First-principles data

GGA-PBE gives the (110) surface of CuTlSe2 (I-42d) (4.1 Å film) a theoretical band gap of 0.34 eV.
PET-OMAD-S (machine-learned potential) predicts that Hf₆TaC₇ (C2/m) has a bulk modulus of 242 GPa.